formula  case  functional  remark  result
hydrolytic cleavage of the silicon–oxygen bond of the SiO2 model compound Si(OSiH3)F2-OSiH3 by H2O in an aqueous medium  no further explicit waters, etchant at 1 mol/L, an alternative to the lowest path found, associative path  ωB97M-V/SMD//B3LYP-D4  this method missed its lab check  Gibbs energy barrier at 25 °C (largest rise from the reactants or any minimum reached first) 126.7 kJ/mol
the aqueous cleavage of the Si-N bond of Si(NHSiH3)(NH2)2-NH2 (a cluster model of silicon nitride) by H2PO4⁻  3 further explicit waters, etchant at 1 mol/L, associative path  PBE0-D3(BJ)/SMD//B3LYP-D4  this method missed its lab check; ωB97M-V's Si-N barriers are far below those from measured etch rates  Gibbs energy barrier at 25 °C (largest rise from the reactants or any minimum reached first) 25.6 kJ/mol; log10 of the Eyring rate per bond in s⁻¹ (25 °C, 1 mol/L of etchant) 8.3
the aqueous cleavage of the Si-N bond of Si(OH)2F-NHSiH3 (a cluster model of silicon nitride) by H2PO4⁻  3 further explicit waters, etchant at 1 mol/L, associative path  r2SCAN-D4/SMD//B3LYP-D4  this method missed its lab check; ωB97M-V's Si-N barriers are far below those from measured etch rates  Gibbs energy barrier at 25 °C (largest rise from the reactants or any minimum reached first) 33.0 kJ/mol; log10 of the Eyring rate per bond in s⁻¹ (25 °C, 1 mol/L of etchant) 7.0
the aqueous cleavage of the Si-O bond of Si(OH)2F-OSi(OH)3 (a cluster model of SiO2) by HF  1 further explicit water, etchant at 1 mol/L, associative path  DLPNO-CCSD(T)/CBS//B3LYP-D4 plus ωB97M-V/SMD solvation  this method missed its lab check  Gibbs energy barrier at 25 °C (largest rise from the reactants or any minimum reached first) 63.0 kJ/mol; log10 of the Eyring rate per bond in s⁻¹ (25 °C, 1 mol/L of etchant) 1.7
reaction SiH2(NH2)-SiH3 + HF in water that cleaves the Si-Si bond (cluster model of Si-rich nitride)  3 additional explicit water molecules, 1 M etchant, associative pathway, not the lowest path found  PBE0-D3(BJ)/SMD//B3LYP-D4  this method missed its lab check; rough, as a constrained structure stands in for a saddle  Gibbs energy barrier at 25 °C (largest rise from the reactants or any minimum reached first) 104.2 kJ/mol
Si–O bond cleavage in Si(OH)2F-OSi(OH)3 (a cluster model of SiO2) by H3PO4 in aqueous solution  6 additional explicit water molecules, 1 M etchant, associative mechanism  r2SCAN-D4/SMD//B3LYP-D4  this method missed its lab check  Gibbs energy barrier at 25 °C (largest rise from the reactants or any minimum reached first) 55.4 kJ/mol; log10 of the Eyring rate per bond in s⁻¹ (25 °C, 1 mol/L of etchant) 3.1
H3PO4-assisted Si-Ge hydrolysis step in aqueous etching of SiGe (modeled by the SiH3-GeH3 cluster)  microsolvated by 3 additional H2O, c(etchant) = 1 mol/L, direct path without an adduct  ωB97M-V/C-PCM//B3LYP-D4  this method missed its lab check; ωB97M-V's barriers for Ge and SiGe are far above those from measured etch rates  Gibbs energy barrier at 25 °C (largest rise from the reactants or any minimum reached first) 127.9 kJ/mol; log10 of the Eyring rate per bond in s⁻¹ (25 °C, 1 mol/L of etchant) -9.6
the aqueous cleavage of the Ti-O bond of Ti(OSiH3)2(OH)-OSiH3 (a cluster model of a silicate of Ti) by OH⁻  3 further explicit waters, etchant at 1 mol/L, hydrolysis  ωB97M-V/C-PCM//B3LYP-D4  this method missed its lab check; the metal has fewer neighbors than in many solids, so may react far more easily than its film; the metal may hold too few waters; ωB97M-V's barriers on metals are below measured ones; forms with a further bridge, which can be much lower, were left out  Gibbs energy barrier at 25 °C (largest rise from the reactants or any minimum reached first) 21.6 kJ/mol; log10 of the Eyring rate per bond in s⁻¹ (25 °C, 1 mol/L of etchant) 9.0
aqueous In-O scission with OH⁻ as the etching species (InF2(H2O)-OIn(OH)2(H2O) cluster for In2O3)  with 3 extra water molecules treated explicitly, 1 mol L⁻¹ etchant, via hydrolysis  ωB97M-V/SMD//B3LYP-D4  this method missed its lab check; the metal has fewer neighbors than in many solids, so may react far more easily than its film; the metal may hold too few waters; ωB97M-V's barriers on metals are below measured ones; forms with a further bridge, which can be much lower, were left out  Gibbs energy barrier at 25 °C (largest rise from the reactants or any minimum reached first) 31.7 kJ/mol; log10 of the Eyring rate per bond in s⁻¹ (25 °C, 1 mol/L of etchant) 7.2
rupture of the Mo–O bond of MoO2(OH)-OMoO2OH (a molecular model of MoO3) on attack by acetic acid in water  extra explicit H2O: 3, etchant: 1 mol/L, path: alternative to lowest found, mechanism: metal binds incoming group first  PBE0-D3(BJ)/SMD//B3LYP-D4  this method missed its lab check; the metal has fewer neighbors than in many solids, so may react far more easily than its film; the metal may hold too few waters; ωB97M-V's barriers on metals are below measured ones; forms with a further bridge, which can be much lower, were left out  Gibbs energy barrier at 25 °C (largest rise from the reactants or any minimum reached first) 43.5 kJ/mol
wet-etch step in which aqueous HCl breaks the In-O bond of In(OH)2(H2O)-OZn(OH)(H2O)2 (cluster model of an IGZO- or ITO-type oxide of In, Ga, Zn or Sn)  1 M pre-complexed etchant, +3 explicit H2O, new metal-ligand bond forms first  r2SCAN-D4/SMD//B3LYP-D4  this method missed its lab check; the metal has fewer neighbors than in many solids, so may react far more easily than its film; the metal may hold too few waters; ωB97M-V's barriers on metals are below measured ones; forms with a further bridge, which can be much lower, were left out  Gibbs energy barrier at 25 °C (largest rise from the reactants or any minimum reached first) 29.5 kJ/mol; log10 of the Eyring rate per bond in s⁻¹ (25 °C, 1 mol/L of preassociated etchant) 7.6
Al–As bond cleavage in AlCl2(H2O)-AsH2 (a cluster model of AlAs) by H3PO4 in aqueous solution  3 further explicit waters, etchant at 1 mol/L, a second alternative to the lowest path found, a path on which the metal first binds the new group  LC-ωPBE-D3(BJ)/SMD//B3LYP-D4  this method missed its lab check; the metal has fewer neighbors than in many solids, so may react far more easily than its film; the metal may hold too few waters; ωB97M-V's barriers on metals are below measured ones  Gibbs energy barrier at 25 °C (largest rise from the reactants or any minimum reached first) 21.4 kJ/mol
F⁻-mediated scission, with NH4⁺ present, of the Ge-Ge σ bond in GeH(GeH3)2-GeH3 in water (cluster model of germanium)  direct reaction with 1 molar preassociated etchant, no adduct formed, 3 added explicit waters, not the lowest path identified  ωB97M-V/SMD//B3LYP-D4  this method missed its lab check; a structure keeps a stray imaginary mode; ωB97M-V's barriers for Ge and SiGe are far above those from measured etch rates  Gibbs energy barrier at 25 °C (largest rise from the reactants or any minimum reached first) 162.3 kJ/mol
aqueous-phase Ge–Ge cleavage reaction of Ge(GeH3)(OH)F-GeH3 (a cluster model for Ge) with HF  3 additional explicit water molecules, 1 M etchant, associative pathway, not the lowest path found  LC-ωPBE-D3(BJ)/SMD//B3LYP-D4  this method missed its lab check; ωB97M-V's barriers for Ge and SiGe are far above those from measured etch rates  Gibbs energy barrier at 25 °C (largest rise from the reactants or any minimum reached first) 160.2 kJ/mol
reaction of the F⁻ anion with Ge(OH)F2–SiH3 (model compound for SiGe) that cleaves the Ge–Si linkage in water  3 additional explicit water molecules, 1 M etchant, associative mechanism  LC-ωPBE-D3(BJ)/SMD//B3LYP-D4  this method missed its lab check; ωB97M-V's barriers for Ge and SiGe are far above those from measured etch rates  Gibbs energy barrier at 25 °C (largest rise from the reactants or any minimum reached first) 166.3 kJ/mol; log10 of the Eyring rate per bond in s⁻¹ (25 °C, 1 mol/L of etchant) -16.3
solution-phase oxidation of the Ge-Ge linkage of Ge(GeH3)3-GeH3 (a molecular cluster representing germanium) by CH3C(O)OOH together with HF in water  concerted oxidation pathway, 3 extra explicit waters, 1 mol L⁻¹ pre-associated etchant  ωB97M-V/C-PCM//B3LYP-D4  this method missed its lab check; B3LYP-D4 and ωB97M-V disagree, so the saddle may be misplaced; probably too high, as this functional overestimates saddles with a long O-O bond; ωB97M-V's barriers for Ge and SiGe are far above those from measured etch rates  Gibbs energy barrier at 25 °C (largest rise from the reactants or any minimum reached first) 162.5 kJ/mol; log10 of the Eyring rate per bond in s⁻¹ (25 °C, 1 mol/L of preassociated etchant) -15.7
aqueous Si-Ge scission with OH⁻ as the etching species (SiH2(GeH3)-GeH3 cluster for SiGe)  1 extra explicit H2O, 1 M etchant, associative mechanism  ωB97M-V/SMD//B3LYP-D4  this method missed its lab check; with so few waters the barrier may be far off; ωB97M-V's barriers for Ge and SiGe are far above those from measured etch rates  Gibbs energy barrier at 25 °C (largest rise from the reactants or any minimum reached first) 38.7 kJ/mol; log10 of the Eyring rate per bond in s⁻¹ (25 °C, 1 mol/L of etchant) 6.0; log10 of the second-order Eyring rate constant per bond in L mol⁻¹ s⁻¹ (25 °C, dilute limit) 6.0
HF + HCl attack on the Si-O bond of the borosilicate glass cluster Si(OH)3-OB(OH)2, aqueous phase  3 extra explicit H2O, [preassociated etchant] = 1 M, associative alternative to the lowest-energy path found  r2SCAN-D4/SMD//B3LYP-D4  this method missed its lab check  Gibbs energy barrier at 25 °C (largest rise from the reactants or any minimum reached first) 46.0 kJ/mol
aqueous oxidation of the Si-C bond in SiF3-CH2SiH3, a cluster model of SiC or SiCO, by peracetic acid  reactants plus 3 explicit H2O, etchant conc. 1 M, multistep oxidative route  ωB97M-V/C-PCM//B3LYP-D4  this method missed its lab check; probably too high, as this functional overestimates saddles with a long O-O bond  Gibbs energy barrier at 25 °C (largest rise from the reactants or any minimum reached first) 147.2 kJ/mol; log10 of the Eyring rate per bond in s⁻¹ (25 °C, 1 mol/L of etchant) -13.0
aqueous cleavage of the Si-O bond of Si-OH at a bridgehead of the cage Si(OSiH2O)3SiH (a cluster model of SiO2) by water (helped by H3PO4)  3 additional explicit water molecules, 1 M etchant, associative pathway, not the lowest path found  PBE0-D3(BJ)/SMD//B3LYP-D4  this method missed its lab check  Gibbs energy barrier at 25 °C (largest rise from the reactants or any minimum reached first) 76.7 kJ/mol
aqueous cleavage of the Si-C bond of SiH-CH2 at a corner of the cage Si4(CH2)6, whose other corners bear H (a cluster model of SiC) by water  competing direct path, no adduct formed, not the lowest path found, 3 extra explicit waters, pure water  ωB97M-V/SMD//B3LYP-D4  this method missed its lab check  Gibbs energy barrier at 25 °C (largest rise from the reactants or any minimum reached first) 229.0 kJ/mol
the aqueous cleavage of the Si-N bond of Si(NH2)2(OH)-NHSiH3 (a cluster model of silicon nitride) by F⁻  no further explicit waters, etchant at 1 mol/L, associative path  PBE0-D3(BJ)/SMD//B3LYP-D4  this method missed its lab check; with so few waters the barrier may be far off; ωB97M-V's Si-N barriers are far below those from measured etch rates  Gibbs energy barrier at 25 °C (largest rise from the reactants or any minimum reached first) 72.1 kJ/mol; log10 of the Eyring rate per bond in s⁻¹ (25 °C, 1 mol/L of etchant) 0.2
splitting of the germanium model compound Ge(OH)2F-GeH3 at the Ge-Ge bond by the HF2⁻ anion in water  3 additional explicit water molecules, 1 M etchant, associative pathway, not the lowest path found  ωB97M-V/SMD//B3LYP-D4  this method missed its lab check; the vibrations don't confirm a saddle; ωB97M-V's barriers for Ge and SiGe are far above those from measured etch rates  Gibbs energy barrier at 25 °C (largest rise from the reactants or any minimum reached first) 141.4 kJ/mol
cleavage of the Si–N bond of the silicon nitride cluster model Si(NH2)2(OH)-NHSiH3 by H3PO4 in aqueous solution  etchant conc. 1 M, 3 added explicit waters, 2nd alternate to the lowest path located, associative type  ωB97M-V/SMD//B3LYP-D4  this method missed its lab check; ωB97M-V's Si-N barriers are far below those from measured etch rates  Gibbs energy barrier at 25 °C (largest rise from the reactants or any minimum reached first) 63.6 kJ/mol
rupture of the Si–O linkage of Si(OSiH3)3-OH (a molecular model of SiO2) in water on attack by HO2⁻ (whose O–O linkage stays intact)  3 additional explicit water molecules, 1 M etchant, associative pathway, not the lowest path found  ωB97M-V/C-PCM//B3LYP-D4  this method missed its lab check  Gibbs energy barrier at 25 °C (largest rise from the reactants or any minimum reached first) 70.4 kJ/mol
aqueous silicon oxynitride etch step in which water breaks the Si-O bond of the model cluster Si(NH2)2(OH)-OSiH3 with the help of NH3  3 additional explicit water molecules, 1 M etchant, associative mechanism  PBE0-D3(BJ)/SMD//B3LYP-D4  this method missed its lab check; probably overstates the barrier, as another protonated group would leave first  Gibbs energy barrier at 25 °C (largest rise from the reactants or any minimum reached first) 75.6 kJ/mol; log10 of the Eyring rate per bond in s⁻¹ (25 °C, 1 mol/L of etchant) -0.5
aqueous cleavage of the Si-Si bond of SiH3-SiH3 (a cluster model of silicon) by water  associative route in pure H₂O, 6 explicit waters in addition to the reactants  DLPNO-CCSD(T)/CBS//B3LYP-D4 plus ωB97M-V/SMD solvation  this method missed its lab check  Gibbs energy barrier at 25 °C (largest rise from the reactants or any minimum reached first) 136.1 kJ/mol; log10 of the Eyring rate per bond in s⁻¹ (25 °C, in pure water) -11.0
Ge(GeH3)2(OH)-GeH3 + HF + H3O⁺ in water, Ge-Ge bond cleavage (cluster model of germanium)  associative mechanism, 3 additional explicit waters, preformed etchant complex at 1 mol/L  PBE0-D3(BJ)/SMD//B3LYP-D4  this method missed its lab check; ωB97M-V's barriers for Ge and SiGe are far above those from measured etch rates  Gibbs energy barrier at 25 °C (largest rise from the reactants or any minimum reached first) 150.4 kJ/mol; log10 of the Eyring rate per bond in s⁻¹ (25 °C, 1 mol/L of preassociated etchant) -13.6
WO2(OH)–OWO2OH + H3O⁺(aq) (W–O acid hydrolysis, WO3 cluster model)  no extra explicit waters, [etchant] = 1 mol/L, by hydrolysis  ωB97M-V/SMD//B3LYP-D4  this method missed its lab check; rough, as its top isn't a saddle; the metal has fewer neighbors than in many solids, so may react far more easily than its film; the metal may hold too few waters; with so few waters the barrier may be far off; ωB97M-V's barriers on metals are below measured ones; forms with a further bridge, which can be much lower, were left out  Gibbs energy barrier at 25 °C (largest rise from the reactants or any minimum reached first) 32.8 kJ/mol; log10 of the Eyring rate per bond in s⁻¹ (25 °C, 1 mol/L of etchant) 7.0
hydrolytic cleavage of the germanium–silicon bond of the SiGe model compound Ge(SiH3)(OH)2-SiH3 by H2O in an aqueous medium  associative route in pure H₂O, 4 explicit waters in addition to the reactants  PBE0-D3(BJ)/SMD//B3LYP-D4  this method missed its lab check; ωB97M-V's barriers for Ge and SiGe are far above those from measured etch rates  Gibbs energy barrier at 25 °C (largest rise from the reactants or any minimum reached first) 144.8 kJ/mol; log10 of the Eyring rate per bond in s⁻¹ (25 °C, in pure water) -12.6
Mo–O bond cleavage in MoO2(OH)-OMoO2OH (a cluster model of MoO3) by H3PO4 in aqueous solution  1 further explicit water, etchant at 1 mol/L, an alternative to the lowest path found, a path on which the metal first binds the new group  PBE0-D3(BJ)/SMD//B3LYP-D4  this method missed its lab check; the metal has fewer neighbors than in many solids, so may react far more easily than its film; the metal may hold too few waters; ωB97M-V's barriers on metals are below measured ones; forms with a further bridge, which can be much lower, were left out  Gibbs energy barrier at 25 °C (largest rise from the reactants or any minimum reached first) 24.0 kJ/mol
oxidation of a model Si(100) site by ClO⁻ in water (Si-Si bond of SiF2-Si, edge of a Si10 cage with H caps)  explicit solvation by 3 extra H2O, etchant conc. 1 M, nonconcerted oxidation, alternate mechanism to the lowest found  PBE0-D3(BJ)/SMD//B3LYP-D4  this method missed its lab check; rough, as a constrained structure stands in for a saddle; only the oxidant's O transfer was searched, and its Cl transfer may be much faster  Gibbs energy barrier at 25 °C (largest rise from the reactants or any minimum reached first) 44.2 kJ/mol